substitutional C at the Si site near the interface between SiO2 and the polar faces of 4H-SiC, 3.2 Å from the SiO2/4H-SiC(0001) Si-face interface (interface 1), on the 4H-SiC side by HSE06 (remark: one site in one model; shallow levels aren't counted) -> thermodynamically stable charge state over the entire 4H-SiC band gap 0.00 e